Calculated properties

r2SCAN shifted to the HSE06 gap run on LaLiN4Th2 (Cmcm, No. 63) finished: refractive index at 589 nm (along a) = 3.05, refractive index at 589 nm (along b) = 2.90, refractive index at 589 nm (along c) = 2.71
r2SCAN+U shifted to the HSE06 gap run on sodium manganese trichloride (NaMnCl3) (R-3, No. 148) finished: refractive index at 589 nm (across c) = 1.73, refractive index at 589 nm (along c) = 1.72
r2SCAN+rVV10 shifted to the HSE06 gap run on AcCa2KSe4 (P2/m, No. 10) finished: refractive index at 589 nm (at 35° from a) = 2.36, refractive index at 589 nm (along b) = 2.37, refractive index at 589 nm (at 17° from c) = 2.43
r2SCAN shifted to the HSE06 gap run on BaN4Sr2W (Pmn21, No. 31) finished: refractive index at 589 nm (along a) = 2.35, refractive index at 589 nm (along b) = 2.35, refractive index at 589 nm (along c) = 2.31
r2SCAN shifted to the HSE06 gap run on potassium dinitramide (KN3O4) (P21/c, No. 14) finished: refractive index at 589 nm (along b) = 1.54, refractive index at 589 nm (nearly perpendicular to the ab plane) = 1.75, refractive index at 589 nm (at 8° from a) = 1.92
r2SCAN shifted to the HSE06 gap run on Sr2Cd(BO3)2 (C2/m) finished: refractive index at 589 nm (at 4° from c) = 1.74, refractive index at 589 nm (along b) = 1.78, refractive index at 589 nm (nearly perpendicular to the bc plane) = 1.79
r2SCAN+U shifted to the HSE06 gap run on BaCa2CoF8 (P2/m, No. 10) finished: refractive index at 589 nm (at 29° from a) = 1.52, refractive index at 589 nm (at 3° from b) = 1.53, refractive index at 589 nm (at 34° from c) = 1.53
r2SCAN shifted to the HSE06 gap + SOC run on Bi2(SO4)3 (C2/c) finished: refractive index at 589 nm (at 21° from c) = 1.82, refractive index at 589 nm (along b) = 1.82, refractive index at 589 nm (at 14° from a) = 1.84
r2SCAN+rVV10 shifted to the HSE06 gap run on Br3Er2H2I (P3m1, No. 156) finished: refractive index at 589 nm (across c) = 2.26, refractive index at 589 nm (along c) = 2.18
r2SCAN shifted to the HSE06 gap run on GaO5PuSr (C2/c, No. 15) finished: refractive index at 589 nm (along b) = 2.01, refractive index at 589 nm (at 12° from a) = 2.03, refractive index at 589 nm (at 11° from c) = 2.13
r2SCAN+U shifted to the HSE06 gap run on tetracalcium aluminoferrite (Ca2FeAlO5) (Pnma, No. 62) finished: refractive index at 589 nm (along a) = 1.91, refractive index at 589 nm (along b) = 2.02, refractive index at 589 nm (along c) = 1.89; vs lab value: Ca2FeAlO5 (brownmillerite, Ima2): refractive index = 2.01
r2SCAN shifted to the HSE06 gap run on KAgHfSeS2 (P21/m) finished: refractive index at 589 nm (at 20° from a) = 2.54, refractive index at 589 nm (along b) = 2.83, refractive index at 589 nm (at 38° from c) = 2.91